Calculated properties

crystal & symmetry & case & method & E$_{form}$ [eV per atom] \\
\hline
V11Pt5 & P-4m2 & no spin & r2SCAN & -0.49 \\
H3 O4 Rb1 Ti1 & R-3 & - & HSE06 & -1.89 \\